With r²SCAN+rVV10 with HSE06 band edges, we obtain for the H interstitial (H_i) in Ag1 Te2 Y1 [P-42_1m, no. 113] a (+1/-1) level relative to the valence band maximum of 0.66 eV and a (+1/-1) level's depth below the conduction band minimum of 0.79 eV.

Calculations on an O self-interstitial (O_i) in Ba1 O4 Sr3 [Cmmm, no. 65] with HSE06 (remark: further charges may be stable) yield a (0/-2) level relative to the valence band maximum of 2.67 eV and a (0/-2) level's depth below the conduction band minimum of 1.50 eV.

Calculations on S on the Si site (SSi) in Ag2 Hg1 S4 Si1 [I-42m, no. 121] with r²SCAN with HSE06 band edges yield a (+2/+1) level relative to the valence band maximum of 0.44 eV, a (+2/+1) level's depth below the conduction band minimum of 1.09 eV, a (+1/0) level relative to the valence band maximum of 0.61 eV, a (+1/0) level's depth below the conduction band minimum of 0.92 eV, a (0/-1) level relative to the valence band maximum of 1.10 eV and a (0/-1) level's depth below the conduction band minimum of 0.43 eV.

Calculations on a Si vacancy (VSi) in Cd1 Mg1 P4 Si2 [I-4, no. 82] (Wyckoff 2d, x = 0, y = 0.5, z = 0.75) with HSE06 (remark: further charges may be stable) yield a (+2/+1) level relative to the valence band maximum of 0.91 eV, a (+2/+1) level's depth below the conduction band minimum of 1.21 eV, a (+1/0) level relative to the valence band maximum of 0.91 eV, a (+1/0) level's depth below the conduction band minimum of 1.20 eV, a (0/-1) level relative to the valence band maximum of 2.10 eV and a (0/-1) level's depth below the conduction band minimum of 0.01 eV.

With r²SCAN+rVV10 with HSE06 band edges, we obtain for As vacancy in Mg2Sn2As3P [C2] (site 2a at 0 0.26 0) a (+1/0) level relative to the valence band maximum of 0.52 eV, a (+1/0) level's depth below the conduction band minimum of 0.96 eV, a (0/-1) level relative to the valence band maximum of 0.78 eV and a (0/-1) level's depth below the conduction band minimum of 0.71 eV.

With DD-RSH-CAM, we obtain for K replacing Ba (KBa) in Ba1 O6 Ta2 [P-31m, no. 162] a (+1/0) level relative to the valence band maximum of 1.89 eV, a (+1/0) level's depth below the conduction band minimum of 5.73 eV, a (0/-1) level relative to the valence band maximum of 1.96 eV and a (0/-1) level's depth below the conduction band minimum of 5.67 eV.

With DD-RSH-CAM, we obtain for the H interstitial (H_i) in normal spinel MgAl2O4 a (+1/-1) level relative to the valence band maximum of 6.61 eV and a (+1/-1) level's depth below the conduction band minimum of 2.69 eV.

With DD-RSH-CAM, we obtain for F replacing O (FO) in O1 Sn1 [Pmn2_1, no. 31] a (+1/-1) level relative to the valence band maximum of 2.07 eV and a (+1/-1) level's depth below the conduction band minimum of 0.34 eV.

Calculations on Tm on Ac's site in TmAcWO6 [P312] with HSE06 (remark: 4f levels left out) yield a (+1/0) level relative to the valence band maximum of 0.92 eV and a (+1/0) level's depth below the conduction band minimum of 3.76 eV.

Calculations on a N vacancy (VN) in N3 W1 Y1 [P2_1/m, no. 11] (2e site (0.56, 0.25, 0.66)) with r²SCAN with HSE06 band edges (remark: further charges may be stable) yield a (+3/+2) level relative to the valence band maximum of 1.48 eV, a (+3/+2) level's depth below the conduction band minimum of 0.90 eV, a (+2/+1) level relative to the valence band maximum of 1.59 eV and a (+2/+1) level's depth below the conduction band minimum of 0.80 eV.

Calculations on Sn on Bi's site in BaBi2B4O10 [P21/c] (site 4e at 0.27 0.65 0.63) with DD-RSH-CAM yield a (+1/0) level relative to the valence band maximum of 2.87 eV, a (+1/0) level's depth below the conduction band minimum of 3.01 eV, a (0/-1) level relative to the valence band maximum of 3.11 eV and a (0/-1) level's depth below the conduction band minimum of 2.77 eV.

With DD-RSH-CAM, we obtain for Se on the Ga site (SeGa) in Ga2 Ge1 Se1 [I-42d, no. 122] a (+1/0) level relative to the valence band maximum of 0.21 eV, a (+1/0) level's depth below the conduction band minimum of 1.12 eV, a (0/-1) level relative to the valence band maximum of 0.58 eV and a (0/-1) level's depth below the conduction band minimum of 0.76 eV.

With HSE06, we obtain for the H interstitial (H_i) in Mg3 N4 Sr1 Ti1 [I4_1/a, no. 88] a (+1/-1) level relative to the valence band maximum of 2.36 eV and a (+1/-1) level's depth below the conduction band minimum of 1.23 eV.

Calculations on Sm replacing Bi (SmBi) in orthorhombic Bi2SiO5 [Cmc2_1, no. 36] with HSE06 (remark: further charges may be stable; 4f levels left out) yield a (+2/0) level relative to the valence band maximum of 0.67 eV and a (+2/0) level's depth below the conduction band minimum of 3.36 eV.

Calculations on Mo replacing As (MoAs) in As1 Mg2 N3 [Cmc2_1, no. 36] with DD-RSH-CAM yield a (+1/0) level relative to the valence band maximum of 2.62 eV, a (+1/0) level's depth below the conduction band minimum of 2.33 eV, a (0/-1) level relative to the valence band maximum of 4.43 eV and a (0/-1) level's depth below the conduction band minimum of 0.52 eV.

Calculations on Li replacing Mg (LiMg) in Cd1 Mg1 Se2 [P-4m2, no. 115] with DD-RSH-CAM (remark: further charges may be stable) yield a (+1/-1) level relative to the valence band maximum of 0.82 eV and a (+1/-1) level's depth below the conduction band minimum of 2.38 eV.